First-principles data

gaseous tBuI, name: tert-butyl iodide / ωB97M-V//ωB97X-D3(BJ) / I 5p share of the extra electron's orbital in the fragmented anion: 93 % / C 2p share of the extra electron's orbital in the fragmented anion: 4 % / root-mean-square radius of the extra electron's orbital in the fragmented anion: 1.9 Å